Calculated properties

the reaction Rh(hfac)(CO)2* → Rh(CF3C(O)CC(CF3)O)(CO)2* + H* on Rh(211) precovered with 4.5 Si per nm², 1.78 nm² cell, hfac: hexafluoroacetylacetonate / harmonic transition-state theory on RPBE//rev-vdW-DF2 (remark: may be too fast, as any rise to the separated fragments isn't counted) / log10 k_fwd (s⁻¹) at 200 °C: 4.0 / log10 k_fwd (s⁻¹) at 300 °C: 5.5 / log10 k_fwd (s⁻¹) at 400 °C: 6.6 / log10 of the fraction of gas-phase collisions with the surface that lead to reaction at 300 °C: -10.5
reaction Ir(cod)(Cp)* → Ir(Cp)* + cod* on Ir(111) precovered with 5.6 CO per nm², 1.61 nm² cell, cod: 1,5-cyclooctadiene / harmonic transition-state theory on r2SCAN+rVV10//rev-vdW-DF2 (remark: the same calculation in rev-vdW-DF2 missed its lab check on clean surfaces' barriers; the barrier may be too high, as the path starts above the reactants' lowest state; DFT didn't follow the whole path; may be too fast, as any rise to the separated fragments isn't counted) / log10 k_fwd (s⁻¹) at 200 °C: -6.1 / log10 k_fwd (s⁻¹) at 300 °C: -2.8 / log10 k_fwd (s⁻¹) at 400 °C: -0.4 / log10(s_r) at 300 °C, with s_r the reactive sticking coefficient without blocking by the layer: -8.4
dissociation of adsorbed Mo(NH3)I3 into adsorbed Mo(NH2)I3 and H on Mo/N-terminated β-Mo2N(001) / harmonic transition-state theory on RPBE//rev-vdW-DF2 (remark: close to its periodic image, so may depend on the cell's size; only an estimate, as no saddle converged) / log10 k_fwd (s⁻¹) at 200 °C: 8.1 / log10 k_fwd (s⁻¹) at 300 °C: 8.9 / log10 k_fwd (s⁻¹) at 400 °C: 9.5
decomposition of surface-bound MoCl4 to surface-bound MoCl3 and Cl on Mo(110) with 10.7 coadsorbed NH per nm², 1.12 nm² cell / harmonic transition-state theory on r2SCAN+rVV10//rev-vdW-DF2 (remark: the same calculation in rev-vdW-DF2 missed its lab check on clean surfaces' barriers; an adsorbed state may be short-lived; may be too fast, as any rise to the separated fragments isn't counted) / log10 k_fwd (s⁻¹) at 200 °C: 12.5 / log10 k_fwd (s⁻¹) at 300 °C: 12.5 / log10 k_fwd (s⁻¹) at 400 °C: 12.5
the reaction Ru(dmpd)2* + O* → Ru(dmpd)* + CH3C(CH2)CHC(CH3)CH2O* on Ru(0001), dmpd: 2,4-dimethylpentadienyl / harmonic transition-state theory on optB88-vdW//rev-vdW-DF2 (remark: the same calculation in rev-vdW-DF2 missed its lab check on barriers; the path may rise further; only an estimate, as no saddle converged) / log10 of the forward reaction rate per site in s⁻¹ at unit coverages and 200 °C: 9.6 / log10 of the forward reaction rate per site in s⁻¹ at unit coverages and 300 °C: 9.9 / log10 of the forward reaction rate per site in s⁻¹ at unit coverages and 400 °C: 10.1 / log10 of the reverse reaction rate per site in s⁻¹ at unit coverages and 300 °C: -4.1
NiCl2* + Si* → NiCl* + SiCl* on Si-terminated NiSi2(111) with a Si precoverage of 15.6 per nm², 1.15 nm² cell / harmonic transition-state theory on optB88-vdW//rev-vdW-DF2 (remark: the same calculation in rev-vdW-DF2 missed its lab check on clean surfaces' barriers; an adsorbed state may be short-lived; it may split as it lands; the surface itself rearranges; a lower path, on which other bonds change too, may exist; the path may rise further; only an estimate, as no saddle converged) / log10 of the forward reaction rate per site in s⁻¹ at unit coverages and 200 °C: 5.8 / log10 of the forward reaction rate per site in s⁻¹ at unit coverages and 300 °C: 7.0 / log10 of the forward reaction rate per site in s⁻¹ at unit coverages and 400 °C: 7.8
surface reaction SiH2I* → SiHI* + H* over ZrSi2(021), Si-terminated, axes c < a < b / harmonic transition-state theory on rev-vdW-DF2 (remark: this method missed its lab check on barriers; a pose with a barely broken bond is lower) / log10 k_fwd (s⁻¹) at 200 °C: 8.4 / log10 k_fwd (s⁻¹) at 300 °C: 9.2 / log10 k_fwd (s⁻¹) at 400 °C: 9.7
reaction Cu(dmap)2* → Cu(dmap)* + dmap* on Al-terminated θ-CuAl2(001), dmap: 1-dimethylamino-2-propoxide / harmonic transition-state theory on rev-vdW-DF2 (remark: this method missed its lab check on barriers; a bond is so stretched that an adsorbate may be little more than its pieces) / log10 k_fwd (s⁻¹) at 200 °C: 10.7 / log10 k_fwd (s⁻¹) at 300 °C: 11.0 / log10 k_fwd (s⁻¹) at 400 °C: 11.2
O loss from WOCl4* to give WCl4* and O* on the Si-terminated (112) facet of tetragonal-phase WSi2 already carrying 18.5 W adatoms per nm², 1.24 nm² cell / harmonic transition-state theory on r2SCAN+rVV10//rev-vdW-DF2 (remark: the same calculation in rev-vdW-DF2 missed its lab check on clean surfaces' barriers; an adsorbed state may be short-lived; it may split as it lands; the barrier may be far too high, as the path may not begin at the reactant's lowest pose; the saddle has no imaginary mode on a rigid slab; the layer is metastable; may be too fast, as any rise to the separated fragments isn't counted; further bonds break past the saddle) / log10 k_fwd (s⁻¹) at 200 °C: 4.7 / log10 k_fwd (s⁻¹) at 300 °C: 6.1 / log10 k_fwd (s⁻¹) at 400 °C: 7.1
the reaction TiCp2* → Ti(cyclo[CCHCHCHCH])(Cp)* + H* on Si-terminated C49-TiSi2(021) (axes a < c < b) / harmonic transition-state theory on r2SCAN+rVV10//rev-vdW-DF2 (remark: the same calculation in rev-vdW-DF2 missed its lab check on barriers; the surface itself rearranges) / log10 k_fwd (s⁻¹) at 200 °C: 11.6 / log10 k_fwd (s⁻¹) at 300 °C: 11.8 / log10 k_fwd (s⁻¹) at 400 °C: 12.0 / log10 of the reverse reaction rate per site in s⁻¹ at unit coverages and 300 °C: 0.8
reaction C2H6* → 2 CH3* on Mo/Si-terminated tetragonal MoSi2(110) / harmonic transition-state theory on optB88-vdW//rev-vdW-DF2 (remark: the same calculation in rev-vdW-DF2 missed its lab check on barriers) / log10 k_fwd (s⁻¹) at 200 °C: -15.4 / log10 k_fwd (s⁻¹) at 300 °C: -10.6 / log10 k_fwd (s⁻¹) at 400 °C: -7.2 / log10 of the reverse reaction rate per site in s⁻¹ at unit coverages and 300 °C: -5.4 / log10 of the fraction of gas-phase collisions with the surface that lead to reaction at 300 °C: -22.0
reaction Co(tmeda)Cl2* → Co(tmeda)Cl* + Cl* on Si-terminated CoSi2(111) precovered with 5.4 CH3 per nm², 1.49 nm² cell, tmeda: tetramethylethylenediamine / harmonic transition-state theory on RPBE//rev-vdW-DF2 (remark: the surface itself rearranges; the barrier may be too low, as DFT didn't follow the whole path; may be too fast, as any rise to the separated fragments isn't counted) / log10 k_fwd (s⁻¹) at 200 °C: 13.0 / log10 k_fwd (s⁻¹) at 300 °C: 13.1 / log10 k_fwd (s⁻¹) at 400 °C: 13.1
the reaction Ni(CH2CHCH2)(Cp)* → Ni(CH2CHCH2)* + (Cp)* on Al-terminated Ni2Al3(10-11) / harmonic transition-state theory on RPBE//rev-vdW-DF2 (remark: DFT didn't follow the whole path) / log10 k_fwd (s⁻¹) at 200 °C: 2.5 / log10 k_fwd (s⁻¹) at 300 °C: 4.2 / log10 k_fwd (s⁻¹) at 400 °C: 5.4 / log10 of the reverse reaction rate per site in s⁻¹ at unit coverages and 300 °C: -16.0 / log10 of the fraction of gas-phase collisions with the surface that lead to reaction at 300 °C: -10.1
the reaction Zr(C2H5)F3* → Zr(C2H4)F3* + H* on Al-terminated D023-ZrAl3(110) / harmonic transition-state theory on RPBE//rev-vdW-DF2 (remark: the barrier may be too low, as DFT didn't follow the whole path) / log10 k_fwd (s⁻¹) at 200 °C: 9.1 / log10 k_fwd (s⁻¹) at 300 °C: 9.7 / log10 k_fwd (s⁻¹) at 400 °C: 10.2 / log10 of the reverse reaction rate per site in s⁻¹ at unit coverages and 300 °C: 10.3
H-transfer step from adsorbed CH3CCH to the W(110) surface, CH3CCH* → CH3CC* + H* / harmonic transition-state theory on r2SCAN+rVV10//rev-vdW-DF2 (remark: the same calculation in rev-vdW-DF2 missed its lab check on barriers) / log10 k_fwd (s⁻¹) at 200 °C: 2.2 / log10 k_fwd (s⁻¹) at 300 °C: 4.2 / log10 k_fwd (s⁻¹) at 400 °C: 5.6 / log10 of the reverse reaction rate per site in s⁻¹ at unit coverages and 300 °C: 2.2 / log10 of the fraction of gas-phase collisions with the surface that lead to reaction at 300 °C: 0.0
*CH2CH → *CH2C + *H on NiAl(100) (Al-terminated) / harmonic transition-state theory on rev-vdW-DF2 (remark: this method missed its lab check on barriers) / log10 k_fwd (s⁻¹) at 200 °C: -0.7 / log10 k_fwd (s⁻¹) at 300 °C: 1.8 / log10 k_fwd (s⁻¹) at 400 °C: 3.5 / log10 of the reverse reaction rate per site in s⁻¹ at unit coverages and 300 °C: 2.8
the reaction SiH4* → SiH3* + H* on Co/Si-terminated CoSi(100) precovered with 3.4 CH2CHCH2 per nm², 1.17 nm² cell / harmonic transition-state theory on rev-vdW-DF2 (remark: this method missed its lab check on clean surfaces' barriers; the layer rearranges into a higher form than its reference, and a lower one may exist; it may split as it lands) / log10 k_fwd (s⁻¹) at 200 °C: 12.0 / log10 k_fwd (s⁻¹) at 300 °C: 12.2 / log10 k_fwd (s⁻¹) at 400 °C: 12.4
reaction Sc(Me-amd)Cp2* → Sc(Me-amd)(Cp)* + (Cp)* on Al/Sc-terminated Al3Sc(111) precovered with 15.3 Al per nm², 2.03 nm² cell, Me-amd: N,N'-dimethylacetamidinate / harmonic transition-state theory on r2SCAN+rVV10//rev-vdW-DF2 (remark: the same calculation in rev-vdW-DF2 missed its lab check on clean surfaces' barriers; the surface itself rearranges; the layer rearranges into a higher form than its reference, and a lower one may exist; the path may rise further; only an estimate, as no saddle converged; may be too fast, as any rise to the separated fragments isn't counted) / log10 k_fwd (s⁻¹) at 200 °C: 1.7 / log10 k_fwd (s⁻¹) at 300 °C: 3.4 / log10 k_fwd (s⁻¹) at 400 °C: 4.6 / log10 of the fraction of gas-phase collisions with the surface that lead to reaction at 300 °C: -8.3
the reaction SiCl2(CH3)2* → SiCl2CH3* + CH3* on Ni(111) / harmonic transition-state theory on rev-vdW-DF2 (remark: this method missed its lab check on barriers; only an estimate, as no saddle converged; further bonds break past the saddle) / log10 k_fwd (s⁻¹) at 200 °C: 7.3 / log10 k_fwd (s⁻¹) at 300 °C: 8.0 / log10 k_fwd (s⁻¹) at 400 °C: 8.5 / log10 of the reverse reaction rate per site in s⁻¹ at unit coverages and 300 °C: 2.4 / log10 of the fraction of gas-phase collisions with the surface that lead to reaction at 300 °C: -3.7
reaction Ru(Cp)* → Ru* + (Cp)* on Al-terminated RuAl(100) precovered with 7.4 Al per nm², 1.07 nm² cell / harmonic transition-state theory on rev-vdW-DF2 (remark: this method missed its lab check on clean surfaces' barriers; DFT didn't follow the whole path) / log10 k_fwd (s⁻¹) at 200 °C: -8.5 / log10 k_fwd (s⁻¹) at 300 °C: -4.7 / log10 k_fwd (s⁻¹) at 400 °C: -2.1 / log10 of the reverse reaction rate per site in s⁻¹ at unit coverages and 300 °C: 10.5
elementary step CH2CHCH* + O* → CH2CHC* + OH* on Pt(111) / harmonic transition-state theory on RPBE//rev-vdW-DF2 / log10 of the forward reaction rate per site in s⁻¹ at unit coverages and 200 °C: -0.1 / log10 of the forward reaction rate per site in s⁻¹ at unit coverages and 300 °C: 2.3 / log10 of the forward reaction rate per site in s⁻¹ at unit coverages and 400 °C: 4.0 / log10 of the reverse reaction rate per site in s⁻¹ at unit coverages and 300 °C: 0.7
CH3CHCH(ads) → CH2CHCH(ads) + H(ads) on NiSi(010) (Ni/Si termination, b < a < c) / harmonic transition-state theory on RPBE//rev-vdW-DF2 / log10 k_fwd (s⁻¹) at 200 °C: 2.6 / log10 k_fwd (s⁻¹) at 300 °C: 4.3 / log10 k_fwd (s⁻¹) at 400 °C: 5.5 / log10 of the reverse reaction rate per site in s⁻¹ at unit coverages and 300 °C: 4.8
the reaction Rh(cyclo[CCHCHCHCH])* → Rh* + cyclo[CCHCHCHCH]* on Si-terminated MnP-type RhSi(011) (axes b < a < c) precovered with 15.2 Si per nm², 1.58 nm² cell / harmonic transition-state theory on rev-vdW-DF2 (remark: this method missed its lab check on clean surfaces' barriers; the surface itself rearranges; an adsorbed state may be short-lived; the saddle has no imaginary mode on a rigid slab) / log10 k_fwd (s⁻¹) at 200 °C: 0.0 / log10 k_fwd (s⁻¹) at 300 °C: 2.3 / log10 k_fwd (s⁻¹) at 400 °C: 3.9
surface reaction SiHCl3* → SiCl3* + H* over IrSi(011), Si-terminated, axes b < a < c, with a preadsorbed Cl density of 7.6 per nm², 1.57 nm² cell / harmonic transition-state theory on r2SCAN+rVV10//rev-vdW-DF2 (remark: the same calculation in rev-vdW-DF2 missed its lab check on clean surfaces' barriers; the layer rearranges into a higher form than its reference, and a lower one may exist; may be too fast, as any rise to the separated fragments isn't counted) / log10 k_fwd (s⁻¹) at 200 °C: 0.1 / log10 k_fwd (s⁻¹) at 300 °C: 2.0 / log10 k_fwd (s⁻¹) at 400 °C: 3.4 / log10(s_r) at 300 °C, with s_r the reactive sticking coefficient without blocking by the layer: -11.5